Calculated properties

formula	symmetry	theory	electronic DOS in a window of about ±0.2 eV centered on the Fermi energy [states/eV per atom]	⟨vF⟩ [10⁵ m/s]	polarization-averaged intraband plasma energy [eV]	Drude plasma frequency for light polarized in the basal plane [eV]	intraband plasma frequency ωp (E ∥ c) [eV]	⟨ρλ⟩ (orientational average) [10⁻¹⁶ Ω m²]
GaNb2Ta	P4/mmm	DFT (r2SCAN)	0.472	3.817	3.764	3.523	4.204	17.55